Computed values

Compound  Symmetry  System  Method  Remark  Surface energy [J/m²]
AlCoFe$_{3}$ (0001)  R-3m  -  r2SCAN  -  2.57
Ni$_{3}$Mg$_{2}$Si Laves phase (10-17)  -  no spin  r²SCAN+rVV10  -  2.19
Sn$_{2}$InBi$_{3}$Se$_{8}$ (201)  C2/m  -  r²SCAN+rVV10  may be polar  0.44
Ti2Nb2GaC3  P63/mmc  (10-11) surface  r2SCAN  -  2.16
C40 TaSi2  P6422  (10-13) surface  r2SCAN  -  2.39
SrTa2O6  Pnma  (001) surface  r2SCAN  perhaps lowered by a distortion  0.98
Bi$_{3}$Sr$_{5}$ (11-21)  P6$_{3}$/mcm  -  PBEsol  -  0.60
MgLiAs (211)  F-43m  -  r²SCAN+rVV10  -  1.04
IrNiBa$_{2}$ (001)  Amm2  no spin  LDA  -  0.36
Ga2AlAsSe3  P1  (101) surface  r2SCAN  -  0.45
BaCa15Ge16O48  Cm  (10-1) surface  r2SCAN  -  1.30
GaMoGe (2-1-12)  P3$_{2}$12  -  r2SCAN  -  1.90
AlFeHf (111)  Amm2  -  r2SCAN  -  2.22
InCe$_{2}$O$_{2}$ (001)  I4/mmm  -  r2SCAN  -  0.89
Hf$_{3}$O (11-26)  R-3c  -  r2SCAN  -  2.24
MgCu$_{2}$GeSe$_{4}$ (001)  I-42m  -  r2SCAN  -  0.33
YSbSe3  Pnma  (100) surface  r²SCAN+rVV10  -  0.38
InAc$_{2}$Te (010)  Cmcm  -  r2SCAN  -  0.40
Ti3V3C  Fd-3m  (110) surface  r2SCAN  -  2.09
Al$_{4}$Tb (101)  Imma  -  r2SCAN  -  1.27
Ga$_{3}$ZnCa$_{2}$ (001)  Cm  -  r2SCAN  -  0.74
CaAcIn  P63/mmc  (10-13) surface  r2SCAN  -  0.85
MgAg$_{2}$GeSe$_{4}$ (110)  I-4  -  r²SCAN+rVV10  -  0.61
ordered Sr$_{1.5}$Ca$_{0.5}$SiO$_{4}$ (11-2)  C2/c  -  r2SCAN  -  1.14
Ag$_{3}$Pt$_{7}$ (115)  Amm2  -  r2SCAN  -  1.42
Hf24PbSi15  Imm2  (010) surface  r2SCAN  -  2.35
Ta2Cr3Si  P63/mmc  (10-12) surface, no spin  r2SCAN  -  3.52
divanadium carbide (10-10)  P-3m1  -  r2SCAN  -  3.54
CrZn$_{11}$Cd$_{4}$Se$_{16}$ (110)  I222  -  r2SCAN  -  0.39
Pd7Au5  C2/m  (010) surface  r2SCAN  -  1.54
delta-Al$_{3}$Ni$_{2}$ (11-20)  -  no spin  r2SCAN  -  1.88
Ti$_{3}$Hf$_{2}$Ge$_{4}$ (21-1)  P2$_{1}$/c  -  r2SCAN  -  1.98